Simulation summary

We ran ωB97M-V//ωB97X-D3(BJ) on gaseous Co(tBu-dad)2⁺ (triplet, cation of: bis(1,4-di-tert-butyl-1,4-diazabutadiene)cobalt) (remark: spin-contaminated) and found that its electronic energy of the quintet relative to the triplet is 0.35 eV.
We ran B2GP-PLYP-D3(BJ)//ωB97X-D3(BJ) on gaseous MnCp(CO)(NCMe) (name: (acetonitrile)(carbonyl)(cyclopentadienyl)manganese) (remark: a ground state's spin is unsure; spin-contaminated) and found that its electronic energy of the quintet relative to the triplet is 0.33 eV.